Calculated properties

cubic Al₃InP₄ (space group P-43m)
functional: HSEsol
calculated VBM–CBM gap: 2.33 eV

hexagonal tin monocarbide (space group P6₃mc)
functional: PBEsol
calculated VBM–CBM gap: 0.84 eV